Computed values

Within DFT-r2SCAN, PtRu4Zr5 (P4/mmm) is found to have a first-neighbor distance r(Zr–Ru) of 2.82 Å and a first-neighbor distance r(Zr–Pt) of 2.88 Å.
Co5Se8 (F-43m) was studied in DFT-r2SCAN, where its first-neighbor distance r(Co–Se) equals 2.31 Å.
Within r2SCAN+rVV10, KSbCl6 (C2/c) is found to have a first-neighbor distance r(Sb–Cl) of 2.38 Å and a first-neighbor distance r(K–Cl) of 3.23 Å.
Ni9Zr2La (R-3m) was studied in DFT-r2SCAN, where its closest Ni–Ni contact distance equals 2.38 Å, its first-neighbor distance r(Zr–Ni) equals 2.77 Å and its first-neighbor distance r(La–Ni) equals 2.83 Å.